DFT results

* TiN in P6₃/mmc, no. 194, at 1.5 gigapascals: DFT-PBEsol N(E) within ~0.2 eV of EF 0.456 states/eV per atom
* Sc₃GeN in Pm-3m, no. 221, at 3 gigapascals: DFT-PBEsol N(E) within ~0.2 eV of EF 0.549 states/eV per atom
* rock-salt SnSb in Fm-3m: BEEF-vdW N(E) within ~0.2 eV of EF 0.499 states/eV per atom, average Fermi velocity 12.58 10⁵ m/s, Voigt–Reuss–Hill shear modulus 23.77 GPa, isotropic Young's modulus in the Voigt–Reuss–Hill (VRH) scheme 60.61 GPa, νH 0.275, polycrystalline longitudinal sound velocity 3.421 km/s
* Ni₂Te in Cmcm, no. 63: optB88-vdW N(E) within ~0.2 eV of EF 1.106 states/eV per atom
* La4Ag5Au in Amm2: optPBE-vdW N(E) within ~0.2 eV of EF 0.924 states/eV per atom
* Al₅PtCu₄ in P4/mmm, no. 123: AM05 N(E) within ~0.2 eV of EF 0.246 states/eV per atom
* CuPt₄Ni₃ in P4/mmm, no. 123, uniaxial strain ∥ [001]: +3%, transverse dimensions constant: DFT (LDA) N(E) within ~0.2 eV of EF 1.506 states/eV per atom, near-EF spin polarization -35.63 %, maximum local spin moment 0.635 Bohr magnetons, magnetocrystalline anisotropy energy (positive for an easy axis) 0.221 meV/atom, E_MCA/V (easy axis positive) 2.721 MJ/m³, μ_orb of the most magnetic element 0.004 Bohr magnetons
* InCo₂Ir₂Hf₂Si in P-4m2, no. 115: DFT-PBEsol N(E) within ~0.2 eV of EF 0.677 states/eV per atom